Calculated properties

Hg4S3Te [Pmn21]; SOGGA; theoretical E_gap: 0.00 eV